Relaxed structures from a DFT study of these cases:
- H2 adsorbed on a full inhibitor layer of (dimethylamino)dimethyl(octyl)silane (bound by SiMe2(nOct)(NMe2) + H* → SiC10H23* + C2H7N; 0.7 per nm²) on methylated amorphous SiO2 (a model of SiOCH), with 2.8 Si-CH3 and 1.4 OH per nm²
- the reaction C10H23Si* + H2 → C10H24Si + H* at a full inhibitor layer of (dimethylamino)dimethyl(octyl)silane (bound by SiMe2(nOct)(NMe2) + H* → SiC10H23* + C2H7N; 0.7 per nm²) on methylated amorphous SiO2 (a model of SiOCH), with 2.8 Si-CH3 and 1.4 OH per nm²

They can include metastable forms and reference structures, such as a clean host or a free molecule. Learned potentials proposed many of the starting structures, and made any amorphous part.

A slab (C14H42O56Si30), relaxed in r2SCAN+rVV10 with the first 34 atoms held:
142
Lattice="12.0481 0 0 -0.1842 12.0409 0 0 0 30" pbc="T T F"
H 6.495 8.504 6
H 1.397 2.37 6.221
H 5.891 4.253 6.189
H 11.44 11.547 6.235
O 0.269 11.591 6.618
O 0.771 2.226 6.933
O 8.161 3.645 7.092
H 10.633 4.226 7.212
Si 6.606 3.958 7.436
Si 6.571 8.685 7.449
Si 0.771 0.764 7.654
O 7.192 10.182 7.744
H 2.94 4.14 7.884
Si 9.444 3.98 8.027
O 5.941 2.668 8.148
O 7.549 7.546 8.092
O 5.076 8.57 8.086
O 2.237 0.405 8.21
O 6.488 5.182 8.481
O 9.145 0.083 8.704
O 11.695 0.874 8.784
O 9.067 5.368 8.81
O 3.884 10.753 8.875
O 9.703 2.679 8.951
Si 7.654 6.183 8.968
Si 7.948 10.878 9.001
Si 3.326 0.06 9.346
Si 10.2 1.178 9.301
Si 4.285 9.267 9.312
O 8.806 9.659 9.647
O 2.968 8.441 9.835
O 6.863 11.426 10.101
O 5.329 9.28 10.562
O 2.308 11.819 10.685
Si 3.021 4.299 9.33
O 3.03 5.894 9.461
O 4.475 1.162 9.662
Si 5.37 2.512 9.671
O 4.386 3.742 9.992
O 1.803 3.608 10.151
O 7.302 6.465 10.515
Si 2.851 7.021 10.574
O 6.539 2.623 10.812
O 10.324 1.087 10.904
Si 9.199 9.48 11.213
O 1.402 6.778 11.266
O 11.728 3.257 11.539
O 10.675 10.035 11.475
O 4.13 7.034 11.586
Si 1.299 3.317 11.665
O 9.017 7.966 11.719
Si 7.091 11.465 11.716
Si 10.471 2.328 11.932
O 9.043 3.151 11.879
Si 7.67 7.092 11.95
Si 4.966 8.402 11.917
Si 7.581 2.407 12.04
Si 2.004 0.299 12.13
O 7.938 0.842 12.063
O 8.169 10.344 12.098
O 1.973 1.933 12.21
O 0.311 11.843 12.324
O 6.405 7.966 12.517
O 1.682 4.576 12.645
Si 1.148 6.122 12.734
Si 11.432 10.616 12.777
O 5.864 11.272 12.75
O 3.978 9.254 12.866
O 7.988 5.96 13.031
O 11.686 6.133 13.333
O 0.279 9.366 13.268
O 2.733 11.621 13.26
O 10.773 1.816 13.421
O 7.073 2.747 13.544
H 9.214 3.894 13.733
O 1.922 7.178 13.712
O 10.405 11.242 13.88
Si 3.352 10.285 13.952
Si 1.132 8.483 14.324
Si 5.964 11.242 14.416
Si 10.339 0.7 14.509
O 9.165 4.282 14.617
Si 8.496 5.775 14.568
H 7.058 9.103 14.677
O 8.786 1.003 14.839
H 8.271 10.374 14.758
O 6.235 0.718 14.949
Si 7.387 1.855 14.912
Si 11.29 6.489 14.912
O 9.701 6.821 14.935
O 2.263 9.496 14.869
O 4.524 10.717 14.951
C 7.259 10.107 15.053
H 3.169 4.313 15.371
O 0.054 7.859 15.358
H 6.245 5.435 15.462
C 7.108 6.042 15.738
H 4.042 6.62 15.679
H 6.803 7.091 15.712
O 11.243 0.862 15.818
H 11.299 4.205 15.81
H 0.84 4.971 15.951
C 11.813 5.137 16.039
H 7.202 10.083 16.145
C 3.497 4.646 16.359
H 2.437 6.509 16.351
C 7.262 2.764 16.499
H 4.506 4.261 16.519
C 3.464 6.161 16.49
H 6.324 3.312 16.57
H 8.087 3.45 16.663
H 7.386 5.806 16.766
H 0.555 10.285 16.905
H 2.854 4.171 17.106
H 11.606 5.408 17.077
H 4.365 8.662 17.115
H 7.261 2.015 17.296
H 1.867 8.29 17.26
H 2.947 10.622 17.323
H 1.594 0.631 17.369
H 9.856 10.569 17.398
Si 11.217 0.707 17.471
H 8.711 11.898 17.603
H 9.979 2.837 17.804
C 3.994 6.663 17.828
H 5.038 6.348 17.935
C 0.877 10.639 17.892
C 9.694 11.524 17.904
C 0.857 0.111 17.996
C 3.892 8.18 17.981
H 11.709 3.051 18.073
C 2.455 8.676 18.097
C 2.318 10.193 18.111
C 10.87 2.371 18.229
H 3.442 6.176 18.643
H 0.226 10.132 18.613
H 4.459 8.505 18.861
H 1.054 0.442 19.023
H 1.997 8.255 19.001
H 9.662 11.33 18.979
H 2.691 10.598 19.06
H 10.716 2.273 19.307

A slab (C14H44O56Si30), relaxed in r2SCAN+rVV10 with the first 34 atoms held:
144
Lattice="12.0481 0 0 -0.1842 12.0409 0 0 0 30" pbc="T T F"
H 6.495 8.504 6
H 1.397 2.37 6.221
H 5.891 4.253 6.189
H 11.44 11.547 6.235
O 0.269 11.591 6.618
O 0.771 2.226 6.933
O 8.161 3.645 7.092
H 10.633 4.226 7.212
Si 6.606 3.958 7.436
Si 6.571 8.685 7.449
Si 0.771 0.764 7.654
O 7.192 10.182 7.744
H 2.94 4.14 7.884
Si 9.444 3.98 8.027
O 5.941 2.668 8.148
O 7.549 7.546 8.092
O 5.076 8.57 8.086
O 2.237 0.405 8.21
O 6.488 5.182 8.481
O 9.145 0.083 8.704
O 11.695 0.874 8.784
O 9.067 5.368 8.81
O 3.884 10.753 8.875
O 9.703 2.679 8.951
Si 7.654 6.183 8.968
Si 7.948 10.878 9.001
Si 3.326 0.06 9.346
Si 10.2 1.178 9.301
Si 4.285 9.267 9.312
O 8.806 9.659 9.647
O 2.968 8.441 9.835
O 6.863 11.426 10.101
O 5.329 9.28 10.562
O 2.308 11.819 10.685
Si 3.02 4.301 9.329
O 3.037 5.896 9.457
O 4.476 1.16 9.662
Si 5.368 2.512 9.67
O 4.383 3.739 9.994
O 1.798 3.619 10.149
O 7.305 6.465 10.515
Si 2.854 7.02 10.572
O 6.54 2.624 10.808
O 10.324 1.088 10.905
Si 9.201 9.484 11.213
O 1.406 6.776 11.263
O 11.728 3.258 11.543
O 10.674 10.043 11.477
O 4.131 7.033 11.586
Si 1.3 3.32 11.664
O 9.021 7.969 11.72
Si 7.09 11.465 11.716
Si 10.471 2.329 11.935
O 9.042 3.151 11.883
Si 7.674 7.093 11.95
Si 4.968 8.401 11.917
Si 7.579 2.408 12.038
Si 2.007 0.301 12.13
O 7.934 0.843 12.065
O 8.169 10.346 12.099
O 1.978 1.935 12.197
O 0.314 11.847 12.335
O 6.408 7.964 12.517
O 1.682 4.576 12.648
Si 1.149 6.123 12.732
O 5.862 11.269 12.748
Si 11.429 10.621 12.782
O 3.979 9.25 12.868
O 7.998 5.964 13.032
O 11.687 6.136 13.329
O 0.268 9.366 13.277
O 2.74 11.622 13.256
O 10.773 1.818 13.426
O 7.062 2.753 13.537
H 9.206 3.888 13.742
O 1.922 7.182 13.708
O 10.398 11.247 13.883
Si 3.352 10.284 13.951
Si 1.13 8.484 14.326
Si 5.961 11.242 14.414
Si 10.325 0.703 14.511
O 9.157 4.278 14.626
Si 8.499 5.776 14.572
H 7.072 9.112 14.658
O 8.773 1.014 14.836
H 8.272 10.392 14.774
O 6.224 0.72 14.942
Si 7.372 1.861 14.906
Si 11.299 6.483 14.912
O 9.71 6.812 14.948
O 2.26 9.499 14.868
O 4.523 10.714 14.953
C 7.259 10.112 15.053
H 1.486 1.955 15.228
H 2.227 1.998 15.177
H 3.228 4.402 15.386
H 6.237 5.464 15.444
O 0.061 7.853 15.364
C 7.106 6.058 15.732
H 4.038 6.719 15.714
H 6.817 7.111 15.705
O 11.215 0.861 15.832
H 11.302 4.2 15.809
H 0.859 4.938 15.89
C 11.839 5.123 16.021
H 7.188 10.07 16.143
C 3.531 4.731 16.382
H 2.435 6.57 16.387
C 7.224 2.772 16.49
H 6.271 3.297 16.547
C 3.469 6.244 16.523
H 4.544 4.364 16.559
H 8.03 3.478 16.657
H 7.369 5.814 16.762
H 0.512 10.337 16.924
H 2.882 4.239 17.112
H 11.678 5.395 17.067
H 4.344 8.754 17.169
H 7.232 2.028 17.291
H 1.852 8.351 17.27
H 9.788 10.588 17.407
H 2.889 10.694 17.372
H 1.522 0.685 17.477
Si 11.146 0.727 17.487
H 8.637 11.916 17.581
H 9.922 2.875 17.735
C 3.991 6.746 17.864
C 0.816 10.674 17.923
C 9.615 11.547 17.902
H 5.04 6.447 17.968
C 3.866 8.261 18.025
C 0.771 0.139 18.061
H 11.636 3.069 18.1
C 2.42 8.733 18.121
C 10.78 2.401 18.214
C 2.261 10.247 18.151
H 0.164 10.139 18.624
H 3.447 6.246 18.676
H 4.415 8.586 18.915
H 1.952 8.296 19.013
H 9.565 11.361 18.978
H 0.925 0.445 19.103
H 2.62 10.648 19.107
H 10.564 2.314 19.282

A slab (C14H44O56Si30), relaxed in r2SCAN+rVV10 with the first 34 atoms held:
144
Lattice="12.0481 0 0 -0.1842 12.0409 0 0 0 30" pbc="T T F"
H 6.495 8.504 6
H 1.397 2.37 6.221
H 5.891 4.253 6.189
H 11.44 11.547 6.235
O 0.269 11.591 6.618
O 0.771 2.226 6.933
O 8.161 3.645 7.092
H 10.633 4.226 7.212
Si 6.606 3.958 7.436
Si 6.571 8.685 7.449
Si 0.771 0.764 7.654
O 7.192 10.182 7.744
H 2.94 4.14 7.884
Si 9.444 3.98 8.027
O 5.941 2.668 8.148
O 7.549 7.546 8.092
O 5.076 8.57 8.086
O 2.237 0.405 8.21
O 6.488 5.182 8.481
O 9.145 0.083 8.704
O 11.695 0.874 8.784
O 9.067 5.368 8.81
O 3.884 10.753 8.875
O 9.703 2.679 8.951
Si 7.654 6.183 8.968
Si 7.948 10.878 9.001
Si 3.326 0.06 9.346
Si 10.2 1.178 9.301
Si 4.285 9.267 9.312
O 8.806 9.659 9.647
O 2.968 8.441 9.835
O 6.863 11.426 10.101
O 5.329 9.28 10.562
O 2.308 11.819 10.685
Si 3.02 4.299 9.33
O 3.028 5.894 9.461
O 4.475 1.162 9.662
Si 5.369 2.512 9.671
O 4.385 3.742 9.992
O 1.803 3.608 10.152
O 7.299 6.467 10.513
Si 2.852 7.021 10.574
O 6.538 2.624 10.813
O 10.324 1.086 10.904
Si 9.199 9.479 11.213
O 1.405 6.782 11.27
O 11.727 3.257 11.54
O 10.676 10.03 11.476
O 4.132 7.033 11.584
Si 1.298 3.317 11.666
O 9.015 7.964 11.719
Si 7.092 11.464 11.716
Si 10.471 2.327 11.932
O 9.043 3.151 11.879
Si 7.668 7.092 11.949
Si 4.966 8.402 11.917
Si 7.581 2.407 12.04
Si 2.003 0.298 12.13
O 7.936 0.842 12.064
O 8.171 10.345 12.098
O 1.97 1.932 12.211
O 0.311 11.841 12.323
O 6.405 7.967 12.518
O 1.679 4.576 12.647
Si 1.149 6.124 12.737
O 5.864 11.268 12.748
Si 11.432 10.613 12.777
O 3.975 9.253 12.864
O 7.983 5.955 13.027
O 11.685 6.14 13.329
O 0.28 9.365 13.271
O 2.732 11.62 13.26
O 10.772 1.814 13.421
O 7.074 2.748 13.544
H 9.219 3.894 13.74
O 1.922 7.176 13.721
O 10.403 11.24 13.879
Si 3.351 10.283 13.952
Si 1.131 8.482 14.33
Si 5.964 11.239 14.414
Si 10.337 0.698 14.509
O 9.167 4.287 14.622
Si 8.492 5.777 14.564
H 7.062 9.102 14.679
O 8.786 1.006 14.841
H 8.272 10.376 14.759
O 6.235 0.717 14.944
Si 7.386 1.855 14.911
Si 11.283 6.494 14.907
O 9.694 6.83 14.922
O 2.263 9.495 14.872
O 4.524 10.715 14.949
C 7.26 10.108 15.054
O 0.05 7.86 15.363
H 6.247 5.423 15.465
H 3.141 4.285 15.565
H 11.4 4.175 15.7
C 7.103 6.043 15.734
H 4.015 6.603 15.71
H 6.785 7.088 15.695
O 11.242 0.856 15.818
C 11.79 5.136 16.032
H 0.831 5.073 16.086
H 7.203 10.086 16.145
C 7.249 2.765 16.497
C 3.495 4.672 16.523
H 2.44 6.537 16.454
H 6.297 3.288 16.566
C 3.471 6.193 16.569
H 8.056 3.472 16.657
H 4.507 4.294 16.681
H 7.384 5.822 16.764
H 0.562 10.333 16.928
H 11.422 5.327 17.042
H 4.36 8.734 17.035
H 7.268 2.019 17.296
H 2.869 4.245 17.312
H 1.883 8.347 17.316
H 2.951 10.696 17.289
H 1.589 0.695 17.381
Si 11.214 0.743 17.474
H 9.857 10.6 17.452
H 8.711 11.932 17.63
H 9.988 2.888 17.738
H 5.114 6.467 17.919
C 4.061 6.763 17.854
C 3.943 8.283 17.945
C 0.897 10.698 17.907
C 9.694 11.567 17.936
C 0.857 0.167 18.008
H 11.715 3.092 18.035
C 2.505 8.761 18.115
C 2.348 10.276 18.101
C 10.866 2.424 18.192
H 0.267 10.185 18.643
H 3.561 6.305 18.718
H 4.549 8.655 18.778
H 1.049 0.503 19.034
H 2.739 10.706 19.031
H 9.666 11.398 19.015
H 2.097 8.357 19.051
H 0.838 5.899 19.202
H 10.692 2.353 19.269
H 0.623 5.292 19.572

A slab (C14H42O56Si30), relaxed in r2SCAN+rVV10 with the first 34 atoms held:
142
Lattice="12.0481 0 0 -0.1842 12.0409 0 0 0 30" pbc="T T F"
H 6.495 8.504 6
H 1.397 2.37 6.221
H 5.891 4.253 6.189
H 11.44 11.547 6.235
O 0.269 11.591 6.618
O 0.771 2.226 6.933
O 8.161 3.645 7.092
H 10.633 4.226 7.212
Si 6.606 3.958 7.436
Si 6.571 8.685 7.449
Si 0.771 0.764 7.654
O 7.192 10.182 7.744
H 2.94 4.14 7.884
Si 9.444 3.98 8.027
O 5.941 2.668 8.148
O 7.549 7.546 8.092
O 5.076 8.57 8.086
O 2.237 0.405 8.21
O 6.488 5.182 8.481
O 9.145 0.083 8.704
O 11.695 0.874 8.784
O 9.067 5.368 8.81
O 3.884 10.753 8.875
O 9.703 2.679 8.951
Si 7.654 6.183 8.968
Si 7.948 10.878 9.001
Si 3.326 0.06 9.346
Si 10.2 1.178 9.301
Si 4.285 9.267 9.312
O 8.806 9.659 9.647
O 2.968 8.441 9.835
O 6.863 11.426 10.101
O 5.329 9.28 10.562
O 2.308 11.819 10.685
Si 3.02 4.299 9.33
O 3.028 5.894 9.462
O 4.475 1.162 9.662
Si 5.37 2.512 9.671
O 4.386 3.742 9.992
O 1.803 3.607 10.151
O 7.301 6.466 10.514
Si 2.851 7.021 10.575
O 6.539 2.623 10.813
O 10.325 1.087 10.904
Si 9.2 9.48 11.212
O 1.403 6.78 11.269
O 11.729 3.258 11.54
O 10.676 10.033 11.472
O 4.13 7.034 11.586
Si 1.3 3.317 11.665
O 9.017 7.965 11.719
Si 7.092 11.465 11.716
Si 10.473 2.328 11.933
O 9.044 3.151 11.881
Si 7.669 7.093 11.95
Si 4.966 8.402 11.917
Si 7.581 2.406 12.041
Si 2.005 0.299 12.13
O 7.939 0.842 12.062
O 8.17 10.344 12.098
O 1.973 1.933 12.21
O 0.312 11.842 12.324
O 6.405 7.966 12.517
O 1.684 4.576 12.646
Si 1.15 6.122 12.737
Si 11.433 10.614 12.774
O 5.865 11.271 12.75
O 3.978 9.255 12.866
O 7.986 5.959 13.03
O 11.689 6.13 13.338
O 0.281 9.364 13.265
O 2.735 11.623 13.26
O 10.775 1.814 13.421
O 7.074 2.745 13.545
H 9.216 3.895 13.732
O 1.924 7.179 13.715
O 10.403 11.238 13.876
Si 3.353 10.286 13.952
Si 1.133 8.484 14.324
Si 5.965 11.24 14.417
Si 10.34 0.696 14.507
O 9.168 4.285 14.615
Si 8.496 5.775 14.566
H 7.058 9.101 14.679
O 8.789 1.003 14.839
H 8.272 10.372 14.755
Si 7.39 1.853 14.913
Si 11.288 6.493 14.914
O 9.699 6.825 14.93
O 2.262 9.499 14.87
O 6.238 0.716 14.951
O 4.525 10.717 14.951
C 7.261 10.106 15.053
H 3.154 4.303 15.392
O 0.053 7.864 15.359
H 6.25 5.427 15.468
C 7.109 6.041 15.738
H 4.044 6.607 15.672
H 6.797 7.088 15.705
O 11.247 0.851 15.815
H 11.326 4.204 15.795
H 0.836 5.016 16.014
C 11.802 5.148 16.053
H 7.206 10.084 16.145
C 3.491 4.643 16.374
H 2.444 6.513 16.355
C 7.265 2.763 16.5
H 4.499 4.254 16.53
C 3.469 6.16 16.491
H 6.322 3.303 16.574
H 8.084 3.457 16.66
H 7.391 5.814 16.767
H 0.555 10.28 16.915
H 2.852 4.18 17.131
H 11.539 5.403 17.083
H 4.364 8.667 17.087
H 7.274 2.015 17.297
H 1.87 8.29 17.271
H 2.948 10.626 17.311
H 1.597 0.631 17.369
H 9.865 10.56 17.4
Si 11.22 0.702 17.468
H 8.716 11.886 17.602
H 9.981 2.832 17.778
C 4.01 6.672 17.821
H 5.055 6.359 17.921
C 0.884 10.64 17.897
C 9.7 11.516 17.903
C 0.861 0.111 17.997
C 3.906 8.19 17.963
H 11.708 3.048 18.071
C 2.469 8.682 18.097
C 2.328 10.199 18.107
C 10.866 2.368 18.217
H 3.466 6.191 18.644
H 0.24 10.134 18.626
H 4.485 8.523 18.832
H 1.057 0.447 19.023
H 2.026 8.264 19.01
H 9.669 11.324 18.979
H 2.708 10.609 19.05
H 10.697 2.274 19.293

A slab (C4H20O56Si29), relaxed in r2SCAN+rVV10 with the first 34 atoms held:
109
Lattice="12.0481 0 0 -0.1842 12.0409 0 0 0 30" pbc="T T F"
H 6.495 8.504 6
H 1.397 2.37 6.221
H 5.891 4.253 6.189
H 11.44 11.547 6.235
O 0.269 11.591 6.618
O 0.771 2.226 6.933
O 8.161 3.645 7.092
H 10.633 4.226 7.212
Si 6.606 3.958 7.436
Si 6.571 8.685 7.449
Si 0.771 0.764 7.654
O 7.192 10.182 7.744
H 2.94 4.14 7.884
Si 9.444 3.98 8.027
O 5.941 2.668 8.148
O 7.549 7.546 8.092
O 5.076 8.57 8.086
O 2.237 0.405 8.21
O 6.488 5.182 8.481
O 9.145 0.083 8.704
O 11.695 0.874 8.784
O 9.067 5.368 8.81
O 3.884 10.753 8.875
O 9.703 2.679 8.951
Si 7.654 6.183 8.968
Si 7.948 10.878 9.001
Si 3.326 0.06 9.346
Si 10.2 1.178 9.301
Si 4.285 9.267 9.312
O 8.806 9.659 9.647
O 2.968 8.441 9.835
O 6.863 11.426 10.101
O 5.329 9.28 10.562
O 2.308 11.819 10.685
Si 3.014 4.297 9.331
O 3.008 5.892 9.47
O 4.473 1.164 9.663
Si 5.367 2.515 9.669
O 4.383 3.745 9.989
O 1.801 3.595 10.151
O 7.306 6.465 10.516
Si 2.849 7.024 10.581
O 6.538 2.63 10.807
O 10.324 1.085 10.903
Si 9.201 9.482 11.213
O 1.408 6.793 11.292
O 11.728 3.254 11.549
O 10.68 10.03 11.478
O 4.136 7.032 11.581
Si 1.3 3.314 11.668
O 9.018 7.969 11.72
Si 7.091 11.467 11.715
Si 10.468 2.326 11.933
O 9.043 3.152 11.876
Si 4.968 8.402 11.918
Si 7.577 2.414 12.037
Si 7.673 7.092 11.952
Si 2.008 0.295 12.132
O 7.93 0.848 12.062
O 8.179 10.356 12.097
O 1.97 1.928 12.216
O 0.318 11.832 12.335
O 6.408 7.967 12.517
O 1.689 4.574 12.642
O 5.862 11.264 12.742
Si 1.16 6.121 12.755
Si 11.439 10.601 12.781
O 3.972 9.248 12.866
O 8 5.964 13.034
O 0.281 9.35 13.279
O 2.735 11.618 13.264
O 10.764 1.802 13.419
O 11.7 6.126 13.358
O 7.065 2.763 13.536
H 9.211 3.891 13.742
O 1.935 7.168 13.745
O 10.422 11.232 13.897
Si 3.354 10.279 13.957
Si 1.136 8.475 14.346
Si 5.963 11.249 14.41
Si 10.308 0.69 14.505
O 9.165 4.279 14.626
Si 8.499 5.773 14.576
H 7.057 9.118 14.711
H 8.275 10.384 14.721
O 8.766 1.017 14.826
O 6.217 0.732 14.923
Si 7.369 1.87 14.907
Si 11.3 6.48 14.938
O 2.258 9.504 14.881
O 4.53 10.712 14.948
O 9.709 6.809 14.952
C 7.271 10.133 15.05
H 6.225 5.477 15.432
O 0.058 7.857 15.38
H 11.468 4.158 15.737
C 7.099 6.057 15.729
H 6.824 7.114 15.705
O 11.122 0.875 15.891
H 11.94 0.392 16.015
H 0.878 5.1 16.112
C 11.834 5.13 16.066
H 7.243 10.143 16.143
C 7.23 2.775 16.495
H 6.324 3.379 16.534
H 8.091 3.403 16.702
H 7.353 5.806 16.759
H 11.47 5.309 17.08
H 7.154 2.017 17.279

A molecule (C10H24Si), relaxed in r2SCAN+rVV10:
35
C10H24Si
Si -1.388 2.663 -0.171
C 0.367 3.016 0.381
H 0.841 3.735 -0.29
H 0.986 2.116 0.394
H 0.384 3.443 1.386
C -1.386 1.869 -1.867
H -2.402 1.676 -2.219
H -0.898 2.514 -2.599
H -0.852 0.915 -1.858
C 2.822 -1.305 -1.923
C 1.688 -1.905 -1.102
C 1.916 -1.76 0.398
C 0.835 -2.404 1.265
C -0.585 -1.902 1
C -0.74 -0.392 1.129
C -2.172 0.081 0.914
C -2.35 1.597 1.052
H 2.648 -1.414 -2.994
H 3.773 -1.787 -1.688
H 2.933 -0.239 -1.71
H 0.746 -1.423 -1.382
H 1.571 -2.967 -1.348
H 2.884 -2.206 0.653
H 2.007 -0.696 0.644
H 0.859 -3.489 1.116
H 1.081 -2.234 2.319
H -1.27 -2.394 1.698
H -0.908 -2.208 -0.001
H -0.389 -0.066 2.117
H -0.086 0.101 0.402
H -2.826 -0.435 1.626
H -2.502 -0.237 -0.081
H -3.409 1.85 0.932
H -2.087 1.911 2.07
H -2.093 3.976 -0.264

A slab (C4H20O56Si29), relaxed in r2SCAN+rVV10 with the first 34 atoms held:
109
Lattice="12.0481 0 0 -0.1842 12.0409 0 0 0 30" pbc="T T F"
H 6.495 8.504 6
H 1.397 2.37 6.221
H 5.891 4.253 6.189
H 11.44 11.547 6.236
O 0.269 11.59 6.618
O 0.771 2.226 6.933
O 8.161 3.645 7.092
H 10.634 4.226 7.212
Si 6.606 3.958 7.436
Si 6.571 8.685 7.449
Si 0.771 0.764 7.654
O 7.192 10.182 7.744
H 2.94 4.14 7.884
Si 9.444 3.98 8.027
O 5.941 2.668 8.148
O 7.549 7.546 8.092
O 5.076 8.57 8.086
O 2.237 0.405 8.21
O 6.488 5.182 8.481
O 9.145 0.083 8.704
O 11.695 0.874 8.784
O 9.067 5.368 8.81
O 3.884 10.753 8.875
O 9.703 2.679 8.951
Si 7.654 6.183 8.968
Si 7.948 10.878 9.001
Si 3.326 0.06 9.347
Si 10.2 1.178 9.301
Si 4.285 9.267 9.312
O 8.806 9.659 9.647
O 2.968 8.441 9.835
O 6.863 11.426 10.101
O 5.329 9.28 10.562
O 2.308 11.819 10.685
Si 3.015 4.298 9.331
O 3.013 5.893 9.469
O 4.473 1.163 9.662
Si 5.366 2.514 9.669
O 4.383 3.744 9.991
O 1.801 3.599 10.151
O 7.307 6.463 10.516
Si 2.851 7.024 10.58
O 6.536 2.624 10.808
O 10.323 1.087 10.904
Si 9.204 9.48 11.212
O 1.408 6.792 11.288
O 11.727 3.259 11.544
O 10.684 10.024 11.477
O 4.136 7.032 11.582
Si 1.299 3.315 11.667
O 9.019 7.967 11.72
Si 7.093 11.466 11.714
Si 10.465 2.333 11.927
O 9.039 3.156 11.868
Si 4.968 8.402 11.919
Si 7.578 2.412 12.035
Si 7.674 7.091 11.952
Si 2.006 0.293 12.134
O 7.932 0.846 12.069
O 8.18 10.353 12.095
O 1.966 1.928 12.214
O 0.315 11.831 12.334
O 6.409 7.965 12.517
O 1.684 4.575 12.645
O 5.863 11.261 12.741
Si 1.157 6.123 12.751
Si 11.435 10.603 12.783
O 3.976 9.248 12.869
O 8.002 5.962 13.035
O 0.271 9.352 13.291
O 2.738 11.615 13.259
O 10.753 1.818 13.418
O 11.694 6.128 13.352
O 7.072 2.764 13.536
O 1.928 7.17 13.743
H 9.204 3.884 13.751
O 10.393 11.236 13.872
Si 3.353 10.279 13.96
Si 1.134 8.479 14.352
Si 5.965 11.243 14.407
Si 10.316 0.686 14.492
O 9.162 4.277 14.633
Si 8.497 5.773 14.576
H 7.062 9.114 14.71
H 8.279 10.38 14.717
O 6.226 0.726 14.921
O 8.781 1.031 14.856
Si 7.37 1.869 14.906
Si 11.3 6.483 14.931
O 2.265 9.497 14.882
O 4.533 10.712 14.949
O 9.709 6.805 14.959
C 7.275 10.129 15.048
H 6.222 5.481 15.431
O 0.061 7.848 15.386
H 11.437 4.163 15.697
C 7.098 6.059 15.728
H 6.826 7.117 15.705
O 11.257 0.75 15.808
C 11.834 5.116 16.043
H 0.877 5.06 16.064
H 7.249 10.14 16.14
H 11.184 1.519 16.375
C 7.205 2.778 16.49
H 6.287 3.365 16.516
H 8.049 3.428 16.701
H 7.351 5.808 16.758
H 11.492 5.292 17.065
H 7.132 2.025 17.279
